First-principles data

r2SCAN+U+rVV10 run on Mg2MnWO6 (R3, no. 146) finished: ΔHf = -2.56 eV per atom
r2SCAN+rVV10 run on AlAs3O6 (Cmc21, no. 36) finished: ΔHf = -1.60 eV per atom
r2SCAN+U run on CaFe2O(AsO4)2 (Pnma, no. 62) finished: ΔHf = -1.88 eV per atom
HSE run on KVMoO6 (Pnma) finished: ΔHf = -2.17 eV per atom
r2SCAN+U run on MgMn2(PO4)2 (P21/c) finished: ΔHf = -2.60 eV per atom
r2SCAN+U run on Ca15Cu16ZnO32 (C2/m) finished: ΔHf = -1.98 eV per atom
r2SCAN+rVV10 run on La2Si2O7 (C2/m) finished: ΔHf = -3.47 eV per atom
r2SCAN+U run on SrMg14FeSi8O32 (P-1, no. 2) finished: ΔHf = -3.08 eV per atom
r2SCAN+rVV10 run on IrGa15Bi8P8 (C2, no. 5) finished: ΔHf = -0.15 eV per atom
r²SCAN run on CaTb3Mn4O12 (Pm, no. 6) finished: ΔHf = -2.96 eV per atom
HSE run on tetragonal CaWO4 finished: ΔHf = -2.67 eV per atom; vs experiment: formation enthalpy = -381.5 kcal/mol, or -2.757 eV/atom (298 K, hydrogen reduction equilibrium)
HSE run on Sr3La4O9 (R3, no. 146) finished: ΔHf = -3.13 eV per atom
r²SCAN run on AgCdSb (F-43m, no. 216) finished: ΔHf = -0.01 eV per atom
r2SCAN+rVV10 run on Pr3GaO6 (Cmc21, no. 36) finished: ΔHf = -3.30 eV per atom
r2SCAN+rVV10 run on Ca2AlNbO6 (P21/c) finished: ΔHf = -3.35 eV per atom
r²SCAN run on Rb2CO3 (P21/c, no. 14) finished: ΔHf = -1.89 eV per atom; vs experiment: formation enthalpy = -269.6 kcal/mol (298 K)